Calculated properties

Compound & Symmetry & Case & Method & Remark & Result \\
\hline
ordered TaSe$_{1.5}$Te$_{0.5}$ & P$\bar{6}$m2, no. 187 & As$_{\mathrm{Se}}$ center (site 3 of 3), 1 in 18 & LAK & - & density of states N(E) averaged over approximately E$_F$ ± 0.4 eV 0.679 states/eV per atom \\
K2SrThSe4 & P2/m & neutral O interstitial, 32-atom cell, from the pure elements & r²SCAN & - & ΔE$_f$ -1.30 eV \\
CdHg2Te3 & Pm & Zn substituting for Cd (site 1 of 2), 1 in 4 & r2SCANh+SOC & - & theoretical largest energy gap near the Fermi level 0.250 eV; theoretical energy gap between occupied and unoccupied states 0.250 eV \\
Au$_4$Si & - & (110)-oriented slab, about 8 Å thick, with Cu for the outermost Au & PBEsol & - & theoretical E$_g$^dir 0.406 eV \\
K3ScCl6 & R-3 & Pb substituting for Sc, 1 in 4 & HSE06 & - & lattice constant a 7.784 Å; unit-cell edge length c 18.27 Å; average nearest-neighbor distance at the 6-coordinate dopant site 2.690 Å; relative variation of the volume per atom 2.483 % \\
Co$_2$AgS$_4$ & I4$_1$/amd, no. 141 & - & PBEsol+DMFT & - & largest long-lived d-shell local moment in the paramagnetic state 0.057 μB; largest instantaneous d-shell magnetic moment 1.308 μB \\
V$_4$AuAlC$_2$ & P$\bar{6}$m2, no. 187 & - & MGGAC & - & density of states N(E) averaged over approximately E$_F$ ± 0.4 eV 0.557 states/eV per atom \\
Sc$_6$Ru$_6$ZnGa$_{17}$ & Fm$\bar{3}$m, no. 225 & - & PBEsol & - & density of states N(E) averaged over approximately E$_F$ ± 0.4 eV 0.370 states/eV per atom \\
Zr2ZnN & Cmcm & (001) surface, 6.6 Å film & r2SCAN+SOC & doubtful: it includes the strain energy of another functional's geometry & surface formation energy 1.72 J m⁻² \\
Zr$_8$C$_4$O & P$\bar{4}$m2, no. 115 & neutral O$_{\mathrm{i}}$ center, 26-atom cell & HSE06 & - & density of states N(E) averaged over approximately E$_F$ ± 0.4 eV 0.394 states/eV per atom \\
Ti3Co2Al3 & P-62m & (10-10) surface, 17.4 Å film & WC & - & density of states N(E) averaged over approximately E$_F$ ± 0.2 eV 0.710 states/eV per atom \\
Zr$_3$TaN$_4$ & R$\bar{3}$m, no. 166 & neutral Va$_{\mathrm{Zr}}$ center (site 1 of 2), 32-atom cell & HSE06 & - & density of states N(E) averaged over approximately E$_F$ ± 0.4 eV 0.228 states/eV per atom \\
MgHgZn2S4 & R3m & (11-20) surface, 9.8 Å film & HSE06 & - & EA 3.62 eV \\
ordered Cd$_{0.75}$Hg$_{0.25}$Se & Cm, no. 8 & - & HSE06 & - & m$_e$* 0.07 m_e \\
NiTeS2 & R-3m & - & MACE-MPA-0 (machine-learned potential) & - & volume 20.3 Å³ per atom \\
SrPd$_2$GaSi & P4/nmm, no. 129 & (100)-oriented surface, 6.4 Å film & HSE06 & - & work function Φ 3.44 eV \\
La$_6$GeTe$_5$ & C2/m, no. 12 & Br$_{\mathrm{Te}}$ center (site 3 of 3), 1 in 15 & r²SCAN & - & substitutional energy 0.45 eV \\
Li$_2$LaYTe$_4$ & P2/m, no. 10 & - & LDA & - & theoretical largest energy gap near the Fermi level 0.965 eV; theoretical energy gap between occupied and unoccupied states 0.965 eV \\
Ru$_4$PdSi$_5$ & P4/mmm, no. 123 & (110)-oriented surface, 8.3 Å film & rMS-RPBEl & doubtful: it includes the strain energy of another functional's geometry & surface formation energy 1.53 J m⁻² \\
La$_4$GeAs$_2$ & I$\bar{4}$2d, no. 122 & Pb$_{\mathrm{Ge}}$ center, 1 in 4 & r²SCAN & - & lattice constant a 9.358 Å; unit-cell edge length c 9.275 Å; average nearest-neighbor distance at the 8-coordinate dopant site 3.334 Å; relative variation of the volume per atom 1.595 % \\
CsB$_2$TaO$_6$ & Pmn2$_1$, no. 31 & Ga$_{\mathrm{B}}$ center, 12.5% Ga & r2SCAN+SOC & doubtful: the cell isn't fully relaxed & theoretical largest energy gap near the Fermi level 4.215 eV; theoretical energy gap between occupied and unoccupied states 4.215 eV \\
ordered PtGe$_{0.5}$Si$_{0.5}$ & Pmc2$_1$, no. 26 & (010)-oriented surface, 12.0 Å film & MACE-MPA-0 (machine-learned potential) & - & surface formation energy 1.60 J m⁻² \\
GdTlSe$_2$ & R$\bar{3}$m, no. 166 & (11$\bar{2}$0)-oriented surface, 4.1 Å film & HSE06 & - & ionization energy 5.58 eV \\
ordered In$_{0.5}$Ga$_{0.5}$Se & Pmma, no. 51 & Cd$_{\mathrm{In}}$ center, 1 in 8 & rVV10 & - & substitutional energy 0.50 eV \\